* GdCaSb (I4/mmm, No. 139), U: 5, valence: 3: r2SCAN+U, with Gd³⁺ and U = 5 eV highest filled 4f level in r2SCAN+U -8.2 eV, position of the lowest unoccupied 4f level (r2SCAN+U) 3.6 eV